Calculated properties

r2SCAN meta-GGA run on Rb3ThF7 (Cm) finished: volume per atom = 22.0 Å³/atom
r2SCAN+rVV10 run on thallium silver bismuth chloride TlAgBiCl6 (C2) finished: electron density-of-states effective mass = 6.4 m_0, electron effective density of states (Nc) at 300 K = 4.1e+20 cm⁻³, energy separation to the next conduction band of the same spin = 3.18 eV, hole mass = 2.2 m_0, DOS effective mass m*_DOS (holes) = 3.4 m_0, 300 K effective density of valence-band states N_V = 1.5e+20 cm⁻³
r2SCAN meta-GGA run on europium nickel silicide EuNi2Si2 (I4/mmm) finished: magnitude of e²qQ/h at the Ni site = 2.19 MHz, highest ν_NQR(Ni) = 1.10 MHz, principal component of the electric field gradient at the silicon site = 2.93 ×10²¹ V/m², asymmetry parameter of the electric field gradient at Si = 0.00
r2SCAN meta-GGA run on Ti7Ga2 intermetallic (P-3m1) finished: small-sphere absorption in water over the 400–700 nm range = 12 μm²/μm³, small-sphere absorption in water over the 700–1350 nm range = 4.9 μm²/μm³
r2SCAN meta-GGA run on VCoRh intermetallic (Cm) finished: electron occupation of the 3d subshell per vanadium atom = 3.8, DOS-weighted average of E − E_F over occupied V 3d states = -2.44 eV, electron occupation of the 3d subshell per cobalt atom = 7.7, DOS-weighted average of E − E_F over occupied Co 3d states = -2.57 eV, electron occupation of the 4d subshell per rhodium atom = 8.3, DOS-weighted average of E − E_F over occupied Rh 4d states = -3.43 eV
r2SCAN+rVV10 shifted to the HSE06 gap run on potassium cerium gold sulfide KCeAuS3 (Cmcm) finished: index of refraction for a-polarized light (589 nm) = 3.63, refractive index at 589 nm for light polarized along b = 2.66, refractive index at 589 nm for light polarized along c = 3.98
GW (G0W0 from r2SCAN) run on bismuth aluminum oxide BiAlO3 (R3m) finished: calculated bandgap = 4.26 eV
HSE06 hybrid DFT run on Sr4Ca4Co5Fe3O24 (P1) finished: calculated energy gap for one spin direction = 1.87 eV